monoclinic ordered GaSe₀.₇₅S₀.₂₅ (space group Cm, #8)
functional: MACE-MPA-0+D3(BJ) (machine-learned potential)
G_H: 20.36 GPa
isotropic Young's modulus in the Voigt–Reuss–Hill (VRH) scheme: 51.54 GPa
Poisson's ratio from the Hill-averaged bulk and shear moduli: 0.266

monoclinic MgScZr₆Si₈ (space group C2, #5)
functional: PET-OMAD-S (machine-learned potential)
G_H: 77.65 GPa
isotropic Young's modulus in the Voigt–Reuss–Hill (VRH) scheme: 192.0 GPa
maximum zone-centre vibrational frequency of the computational cell: 403.3 cm⁻¹
enthalpy of mixing ΔH_mix from the Imm2 end members ScZr₃Si₄ and MgZr₃Si₄: 1.858 meV per atom

tetragonal H₄Pb₂CuO₄BrCl (space group P4mm, #99)
functional: SevenNet-0 (machine-learned potential)
G_H: 8.59 GPa
isotropic Young's modulus in the Voigt–Reuss–Hill (VRH) scheme: 23.36 GPa
elastic stiffness constant C11: 63.87 GPa
elastic stiffness constant C12: 21.09 GPa
elastic stiffness constant C13: 14.38 GPa
elastic stiffness constant C33: 35.40 GPa

hexagonal BaAl₂P₂ (space group P6₃/mmc, #194)
functional: MACE-MPA-0 (machine-learned potential)
G_H: 40.68 GPa
isotropic Young's modulus in the Voigt–Reuss–Hill (VRH) scheme: 101.5 GPa
elastic stiffness constant C11: 113.3 GPa
elastic stiffness constant C12: 41.85 GPa
elastic stiffness constant C13: 42.48 GPa
elastic stiffness constant C33: 122.6 GPa

orthorhombic TiVSi₄ (space group F222, #22)
functional: MACE-MPA-0 (machine-learned potential)
G_H: 106.5 GPa
isotropic Young's modulus in the Voigt–Reuss–Hill (VRH) scheme: 259.9 GPa

rhombohedral YGaO₃ (space group R32, #155)
functional: GGA-PBEsol
G_H: 64.29 GPa
isotropic Young's modulus in the Voigt–Reuss–Hill (VRH) scheme: 171.7 GPa
elastic stiffness constant C11: 290.7 GPa
elastic stiffness constant C12: 149.1 GPa
elastic stiffness constant C13: 122.7 GPa
elastic stiffness constant C33: 216.2 GPa

triclinic Y₂TaNbO₈ (space group P1, #1)
functional: MACE-MPA-0 (machine-learned potential)
G_H: 70.84 GPa
isotropic Young's modulus in the Voigt–Reuss–Hill (VRH) scheme: 182.8 GPa
maximum zone-centre vibrational frequency of the computational cell: 742.9 cm⁻¹
enthalpy of mixing ΔH_mix from the P21 end members YNbO₄ and YTaO₄: -0.131 meV per atom
Poisson's ratio from the Hill-averaged bulk and shear moduli: 0.290
longitudinal sound velocity v_l (polycrystalline): 6.085 km s⁻¹

monoclinic Sb₂Y₃Al₃N₈ (space group Pm, #6)
functional: PET-OMat-S+D3(BJ) (machine-learned potential)
G_H: 41.85 GPa
isotropic Young's modulus in the Voigt–Reuss–Hill (VRH) scheme: 112.1 GPa
maximum zone-centre vibrational frequency of the computational cell: 747.6 cm⁻¹
Poisson's ratio from the Hill-averaged bulk and shear moduli: 0.339
longitudinal sound velocity v_l (polycrystalline): 5.751 km s⁻¹
transverse elastic wave velocity in the polycrystal: 2.836 km s⁻¹

BeHg2Zn2Te5 (space group R3m)
functional: GGA-PBE
G_H: 17.83 GPa
isotropic Young's modulus in the Voigt–Reuss–Hill (VRH) scheme: 46.63 GPa
elastic stiffness constant C11: 64.24 GPa
elastic stiffness constant C12: 27.32 GPa
elastic stiffness constant C13: 25.30 GPa
elastic stiffness constant C33: 81.70 GPa

rhombohedral BiSbSe₃ (space group R3m, #160)
functional: PET-MAD-S 1.6+D3(BJ) (machine-learned potential)
G_H: 20.79 GPa
isotropic Young's modulus in the Voigt–Reuss–Hill (VRH) scheme: 52.40 GPa
elastic stiffness constant C11: 75.50 GPa
elastic stiffness constant C12: 22.33 GPa
elastic stiffness constant C13: 23.23 GPa
elastic stiffness constant C33: 46.93 GPa

SnGeSi2O8 (space group P-1)
functional: MACE-MPA-0 (machine-learned potential)
G_H: 145.6 GPa
isotropic Young's modulus in the Voigt–Reuss–Hill (VRH) scheme: 361.5 GPa
maximum zone-centre vibrational frequency of the computational cell: 832.2 cm⁻¹
enthalpy of mixing ΔH_mix from the P21/c end members GeSiO₄ and SnSiO₄: 21.91 meV per atom
Poisson's ratio from the Hill-averaged bulk and shear moduli: 0.241
longitudinal sound velocity v_l (polycrystalline): 8.835 km s⁻¹

trigonal FePtNi (space group P3m1, #156)
functional: PET-OMat-S (machine-learned potential)
G_H: 84.62 GPa
isotropic Young's modulus in the Voigt–Reuss–Hill (VRH) scheme: 221.8 GPa
elastic stiffness constant C11: 335.9 GPa
elastic stiffness constant C12: 143.8 GPa
elastic stiffness constant C13: 112.4 GPa
elastic stiffness constant C33: 347.2 GPa

cubic Sc₆InSnC₂ (space group Fm-3m, #225)
functional: PET-OMat-S (machine-learned potential)
G_H: 80.48 GPa
isotropic Young's modulus in the Voigt–Reuss–Hill (VRH) scheme: 189.5 GPa
maximum zone-centre vibrational frequency of the computational cell: 519.8 cm⁻¹
enthalpy of mixing ΔH_mix from the Pm-3m end members Sc₃SnC and Sc₃InC: -10.00 meV per atom
Poisson's ratio from the Hill-averaged bulk and shear moduli: 0.178
longitudinal sound velocity v_l (polycrystalline): 6.636 km s⁻¹

triclinic B₃C₆PN₂ (space group P1, #1)
functional: PET-OMAD-S (machine-learned potential)
G_H: 331.3 GPa
isotropic Young's modulus in the Voigt–Reuss–Hill (VRH) scheme: 740.5 GPa
maximum zone-centre vibrational frequency of the computational cell: 1165 cm⁻¹
enthalpy of mixing ΔH_mix from the Pmm2 end members BC₂N and BC₂P: 109.5 meV per atom

monoclinic Cd₂Zn₈Te₅SSe₄ (space group Pm, #6)
functional: PET-OMat-S (machine-learned potential)
G_H: 20.03 GPa
isotropic Young's modulus in the Voigt–Reuss–Hill (VRH) scheme: 52.46 GPa
maximum zone-centre vibrational frequency of the computational cell: 278.8 cm⁻¹
enthalpy of mixing ΔH_mix from the Cm end members CdZn₄S₃Se₂ and CdZn₄Te₃Se₂: -1.897 meV per atom
Poisson's ratio from the Hill-averaged bulk and shear moduli: 0.310
longitudinal sound velocity v_l (polycrystalline): 3.720 km s⁻¹

triclinic Mg₂ZnCdCl₈ (space group P-1, #2)
functional: LDA
G_H: 14.67 GPa
isotropic Young's modulus in the Voigt–Reuss–Hill (VRH) scheme: 37.61 GPa